Compound & Space group & Method & Result \\
\hline
PtRhFeTi & I$\bar{4}$m2, No. 119 & r2SCAN meta-GGA & wavelength of the dip in reflectivity 460 nm; reflectance at the dip 56 % \\
PaCr$_2$Li$_2$O$_7$ & Cm, No. 8 & r²SCAN+U & minimum chromium–oxygen bond distance d$_{min}$ 1.82 Å; minimum lithium–oxygen bond distance d$_{min}$ 1.93 Å; minimum protactinium–oxygen bond distance d$_{min}$ 2.01 Å \\